| Formula | Space group | Method | Mean bond length between the As site and its 10 nearest neighbours [Å] |
|---|---|---|---|
| As4LaLi6Y | P2/m | PBE | 2.857 |